Compound & Symmetry & System & Method & Remark & Result \\
\hline
AgSnBi & F-43m & Ca substituting for Ag, 1 in 8 & r²SCAN & - & mean density of states in a window of roughly ±0.4 eV centred on E$_{F}$ 0.347 states/eV per atom \\
La3Ir & Pnma & - & HSEsol+SOC & - & mean density of states in a window of roughly ±0.4 eV centred on E$_{F}$ 0.930 states/eV per atom \\
ZrNi4P2 & P42/mnm & neutral Ni-on-P antisite, 28-atom cell & r2SCAN+rVV10 & - & mean density of states in a window of roughly ±0.4 eV centred on E$_{F}$ 0.751 states/eV per atom \\
YPdAl & Pnma & - & HSEsol & - & mean density of states in a window of roughly ±0.4 eV centred on E$_{F}$ 0.389 states/eV per atom \\
TiMo$_{3}$Se$_{2}$Te$_{6}$ & P3m1, no. 156 & Cl$_{Te}$ (site 1 of 6), 1 in 18 & LDA & - & mean density of states in a window of roughly ±0.4 eV centred on E$_{F}$ 0.456 states/eV per atom \\
Ba$_{2}$Cu$_{4}$Zn$_{5}$ & C2/m, no. 12 & Pt$_{Cu}$ (next to 2 Cu and 4 Zn), 8.33% Pt & r²SCAN & - & mean density of states in a window of roughly ±0.4 eV centred on E$_{F}$ 0.437 states/eV per atom \\
ScPt$_{7}$ & Fm-3m, no. 225 & V$_{Pt}$[0] (next to 10 Pt and 2 Sc), 32-atom cell & PBEsol & - & mean density of states in a window of roughly ±0.4 eV centred on E$_{F}$ 0.930 states/eV per atom \\
ScMo$_{2}$Al$_{4}$ & I4/mmm, no. 139 & - & LDA & - & mean density of states in a window of roughly ±0.4 eV centred on E$_{F}$ 0.477 states/eV per atom \\
W4PtCuAl10 & I4/mmm & Fe substituting for Al (next to 8 Al and 4 W), 5% Fe & HSE06 & - & mean density of states in a window of roughly ±0.4 eV centred on E$_{F}$ 0.200 states/eV per atom; electron spin polarization in an energy window around E$_{F}$ -30.46 %; total spin magnetic moment of the cell 5.781 Bohr magnetons; largest atomic spin magnetic moment 3.419 Bohr magnetons \\
Fr$_{2}$AlSb$_{2}$ & C2/c, no. 15 & Cd$_{Al}$, 1 in 6 & HSE06 & doubtful: the average over energy may be far from the value at the Fermi level itself, and can even change the other way & mean density of states in a window of roughly ±0.4 eV centred on E$_{F}$ 0.537 states/eV per atom \\
Ti$_{2}$V$_{3}$Fe & R-3m, no. 166 & W$_{Ti}$, 1 in 8 & PBEsol & - & mean density of states in a window of roughly ±0.4 eV centred on E$_{F}$ 0.829 states/eV per atom \\
Rb$_{2}$NbCl$_{6}$ & Fm-3m, no. 225 & Te$_{Cl}$, 1 in 24 & r2SCAN+SOC & - & mean density of states in a window of roughly ±0.4 eV centred on E$_{F}$ 0.691 states/eV per atom \\
Ta2Mo3 & I4/mmm & - & PBEsol & - & mean density of states in a window of roughly ±0.4 eV centred on E$_{F}$ 0.546 states/eV per atom \\
Mg$_{14}$NiSn & Amm2, no. 38 & V$_{Mg}$[0] (site 2 of 7), 32-atom cell & AM05 & - & mean density of states in a window of roughly ±0.4 eV centred on E$_{F}$ 0.410 states/eV per atom \\
Pd7Al3 & P-1 & - & r2SCAN+rVV10 & - & mean density of states in a window of roughly ±0.4 eV centred on E$_{F}$ 0.298 states/eV per atom \\
Mg$_{6}$LaCu$_{2}$ & P4/mmm, no. 123 & - & HSE12s & - & mean density of states in a window of roughly ±0.4 eV centred on E$_{F}$ 0.467 states/eV per atom \\